| Compound | Symmetry | Case | Functional | Remark | Result |
|---|---|---|---|---|---|
| Sr3Fe2O5 | Immm | - | r²SCAN+U | - | formation energy -2.46 eV atom⁻¹ |
| Cu2InAlTe4 | I-4 | temperature: 300 | HSE06 | - | lattice contribution to the thermal conductivity at 300 K, maximum over all directions (Boltzmann transport, HSE06) 6.73 W m-1 K-1; HSE06-BTE average κ_lat at 300 K with no isotope scattering 6.80 W m-1 K-1; HSE06-BTE ratio of four-phonon to total scattering for heat-conducting modes at T = 300 K 15.0 %; phonon mean free path at which the normalized cumulative κL reaches 0.5 (BTE with HSE06, T = 300 K) 132.9 nm; κL along a at 300 K (HSE06, BTE) 6.73 W m-1 K-1; HSE06 phonon thermal conductivity in the b direction at 300 K from Boltzmann transport theory 6.73 W m-1 K-1 |
| Sc6Ni2Pd | Immm | (010) facet, without spin polarization | r2SCAN | - | surface formation energy 1.45 J/m² |
| HoRh6Ge4 | P-6m2 | - | r2SCAN | - | bandwidth of hyperbolic dispersion 0.00 eV; chroma C* 3; CIE L* 76; a* value 3; CIE 1976 colour parameter b* 0.0; minimum ħω_p over polarizations 2.97 eV |
| InSiTe3 | R-3 | - | HSE06 | - | theoretical min. direct gap 1.36 eV |
| lanthanum tantalate (LaTaO4) | Cmc21 | - | HSE06 | - | theoretical min. direct gap 4.94 eV; theoretical Eg^SOC 4.85 eV |
| CaScTl | P63/mmc | - | r2SCAN | - | magnetic moment per atom 0.00 μB/atom |
| MgZn3Te4 | I-42m | - | r2SCAN | - | crystal density 5.08 g/cm3; decomposition energy ΔEd (compound minus competing phases) 13 meV per atom; cohesion energy 2.58 eV atom⁻¹ |
| CaPdIn4 | Cmcm | - | r2SCAN | - | phonon-limited resistivity at 300 K along the most conductive direction (r2SCAN, with any spin-orbit correction) 11.99 μΩ·cm |
| AgZn2BO4 | I-42m | wavelength: 280, thickness: 2000, diameter: 50, bias: 3, gap: HSE06, bands: semilocal | AMSET (on r²SCAN's bands) | - | electron mobility (μe) in the PD 145.6 cm² V⁻¹ s⁻¹; hole drift mobility in the photodiode 9.3 cm² V⁻¹ s⁻¹ |
| SmP3O9 | C2221 | - | r²SCAN+rVV10 | - | atomic volume 13.0 Å³/atom |
| Mg2Cd3TeS4 | Cm | - | r²SCAN+rVV10 | - | crystal density 4.17 g/cm3; decomposition energy ΔEd (compound minus competing phases) 49 meV per atom; cohesion energy 3.29 eV atom⁻¹ |
| Ta3WTe2S6 | Imm2 | - | rev-vdW-DF2 | - | lowest zone-centre optical mode frequency -74 cm^-1; frequency of the highest optical mode at q = 0 neglecting LO–TO splitting 385 cm^-1 |
| Ba2CuO3 | Immm | - | r²SCAN+rVV10 | - | wavenumber of the softest optical phonon 91 cm^-1 |
| BaW2O6 | C2/m | - | HSE06, on the structure from r²SCANh | - | ε∞ (HSE06) 4.31 |
| AgBC4N4 | P-43m | - | r2SCAN | - | electronic part of the relative permittivity at the r²SCAN level 2.44 |
| YZr2N3 | I4/mmm | - | r2SCAN | - | formation energy -1.92 eV atom⁻¹ |
| AsTeSe4 | C2/m | (310) facet | r²SCAN+rVV10 | perhaps lowered by a distortion | surface formation energy 0.25 J/m² |
| K3GaS3 | P21/c | - | r2SCAN | - | static relative permittivity 9.5 |
| Si2(CN2)N2 | Pba2 | - | the Bethe-Salpeter equation for an X-ray absorption spectrum (on r²SCAN's bands) | at one of N's 4 sites | BSE absorption cross-section at the first N K-edge peak 3.82 Mb |
| Sc4CoNi2 | I4/mmm | - | r2SCAN | - | formation energy -0.35 eV atom⁻¹ |
| Ag4CdIn | F-43m | - | r2SCAN | - | crystal density 9.27 g/cm3; decomposition energy ΔEd (compound minus competing phases) 108 meV per atom; cohesion energy 2.44 eV atom⁻¹; density of states at the Fermi level 0.39 per eV per atom |
| Gd3Ni7B2 | P63/mmc | (0001) facet | r2SCAN | - | surface formation energy 1.48 J/m² |
| Ac4Ir2Cl | R-3m | - | r²SCAN+D4 | - | formation energy -1.10 eV atom⁻¹ |
| Sr3Ge2O7 | P21/c | - | r²SCAN+rVV10 | - | formation energy -2.69 eV atom⁻¹ |
| Rb3Ag2F6 | C2/c | - | r2SCAN | the magnetic order is undecided | magnetic moment per atom 0.09 μB/atom |
| LiCuO | I4/mmm | - | r²SCAN+U | - | crystal density 4.25 g/cm3; decomposition energy ΔEd (compound minus competing phases) -30 meV per atom |
| MnCu5 | C2/m | - | PBEsol | - | average transport spin polarization P (phonon scattering only) 70 %; max. current spin polarization P_max over all directions (e–ph scattering only) 77 %; absolute value of the average spin polarisation of the phonon-limited current 70 %; phonon-limited electrical resistivity at 300 K in the lowest-resistivity direction 3.51 μΩ·cm |
| Ba2GeSe | Cmcm | - | r2SCAN | - | modulus of rigidity (G) 19 GPa; elastic modulus 48 GPa |
| BaAgIn2Sn | I4mm | - | r2SCAN | - | modulus of rigidity (G) 23 GPa; elastic modulus 60 GPa |
| LiNbO3-type FeScO3 | - | (0001) facet | r²SCAN+U | - | surface formation energy 1.51 J/m² |
| Co2Al3 | P-3m1 | - | r2SCAN | - | rms Fermi velocity 4.03 10⁵ m/s; ħω_p,a 4.95 eV; ωp,b 4.95 eV; plasma energy along the c direction 4.36 eV |